A pair made of an O dopant on a C site and a Mg dopant on a Si site in 4H-SiC [P6_3mc] (4H polytype, charge +1, spin 1/2, on the hexagonal site of C and the quasi-cubic site of Si, about C1 symmetry, nucleus: C with 4 Si at 1.88 to 1.90 Å, 2.89 Å from the atom with the most spin, the lower in isotropic coupling's size of 2 such) was studied in HSE06, where its A(¹³C) principal value (smallest in magnitude) equals 7.12 MHz, its ¹³C hyperfine tensor eigenvalue with the second-largest absolute value equals 7.24 MHz, its largest-magnitude principal component of the carbon-13 HFC tensor equals 27.1 MHz and its core-polarization correction to the ¹³C Fermi-contact hyperfine coupling equals -7.14 MHz.